DFT results

Calculations on an individual O atom on the (111) surface of Ir with r2SCAN+rVV10 yield a shortest distance to an Ir atom at the transition state of the lowest-barrier hop of 1.96 angstrom, a saddle-point height over the outermost atom of the clean surface, lowest-energy hopping path of 1.49 angstrom, a Bader charge at the saddle point of the lowest-barrier hop of -0.77 e and an absolute Hirshfeld spin moment of the adatom at the saddle point of the easiest hop of 0.00 μB.